Simulation summary

formula & symmetry & theory & cell volume per atom [A^3/atom] \\
\hline
CuCd2ZnO4 & Amm2 & PBEsol & 13.1 \\
EuNdC12 & Fm-3m & PBE+U & 9.9 \\